compound, case, method, remark, reaction energy for dissociation at 0 K [eV]
bond cleavage in gaseous TaCl3Br2⁻ yielding TaCl3Br⁻ and a neutral Br atom, -, ωB97M-V//ωB97X-D3(BJ), not checked against measurements; far from the other functionals; a ground state's spin is unsure, 3.56
unimolecular decomposition CrOF⁻ → O⁻ + CrF in vacuum, -, ωB97M-V//ωB97X-D3(BJ), "not checked against measurements; unsure, as CCSD(T) disagrees", 4.95
gas-phase dissociation YH(vinyl)2⁻ → Y(vinyl)2⁻ + H, -, ωB97M-V//ωB97X-D3(BJ), not checked against measurements, 2.88
gas-phase dissociation PhCN⁻ → C7H4N (SMILES N#Cc1[c]cccc1) + H⁻, parent molecule: benzonitrile, ωB97M-V//ωB97X-D3(BJ), not checked against measurements, 4.21
gas-phase dissociation AlMe2(acac)⁻ → AlMe2⁻ + acac, acac: acetylacetonato, ωB97M-V//ωB97X-D3(BJ), not checked against measurements, 5.71
the gas-phase dissociation TiH4⁻ → TiH3⁻ + H, -, ωB97M-V//ωB97X-D3(BJ), not checked against measurements, 2.84
the gas-phase dissociation CF2ClBr⁺ → CF2Cl + Br⁺, -, ωB97M-V//ωB97X-D3(BJ), not checked against measurements, 3.48
gas-phase dissociation Mo(Me-amd)⁻ → Mo⁻ + Me-amd, "Me-amd: N,N'-dimethylacetamidinato", ωB97M-V//ωB97X-D3(BJ), not checked against measurements; a ground state's spin is unsure, 2.51